DFT results

Q: What does HSE06 give for a neutral platinum antisite on the rhodium site (Pt(Rh)) in V₂RhPt (Cmmm, No. 65) (32-atom supercell, elemental reference states) (remark: doubtful: it includes the strain energy of another functional's geometry)?
A: The formation energy is -0.47 eV.

Q: What does LDA give for a 2D slab of SiAsS (P1̄, No. 2) (1-layer slab) (remark: doubtful: it includes the strain energy of another functional's geometry)?
A: The formation energy is -0.28 eV per atom.

Task: estimate the r2SCAN result for the (010) surface plane of Ni₅Si (Cmmm, No. 65) (10.2 Å slab) (remark: doubtful).
Answer: net magnetic moment 0.31 μB per atom

Q: What does HSE06 give for the (100) surface plane of Hg₂SeTe (P4̄m2, No. 115) (20.2 Å slab)?
A: The calculated smallest direct gap is 0.463 eV.

Task: estimate the HSE06 result for the (11-20) surface of Co5Cu (P-6m2) (7.4 Å film) (remark: doubtful: it includes the strain energy of another functional's geometry).
Answer: surface energy 1.50 J/m²

Q: What does PBEsol give for a neutral missing manganese atom (v(Mn)) (7-fold site) in MnSe (manganese selenide) (R3̄m, No. 166) (Se-rich limit, 24-atom supercell) (remark: not the ground state)?
A: The formation energy is -1.16 eV.

Task: estimate the r2SCAN+SOC result for CaPtGa2 (Cmcm).
Answer: density of states within about 0.2 eV of the Fermi level 0.386 states/eV per atom

Q: What does MACE-MPA-0 (machine-learned potential) give for a neutral Mo vacancy (next to 2 Ir, 10 Mo and 2 Pt) in Mo12Ir2PtAl (Pmm2) (32-atom cell, from the pure elements)?
A: The formation energy is 2.02 eV.

Q: What does vdW-DF3-opt2 give for the (11-20) surface of In5NP4 (R3m) (8.1 Å film)?
A: The ionization potential is 5.44 eV.

Task: estimate the LDA result for Ru₃CoNi₂Al₆ (I4/mmm, No. 139).
Answer: density of states within about 0.4 eV of the Fermi level 0.283 states/eV per atom

Q: What does HSE06 give for the (010) surface plane of AgGaS₂ (silver thiogallate) (Pmn2₁, No. 31) (15.8 Å slab)?
A: The electron affinity is 4.67 eV.

Task: estimate the PBEsol result for CrMoCN (P3̄m1, No. 164).
Answer: calculated band gap 0.00 eV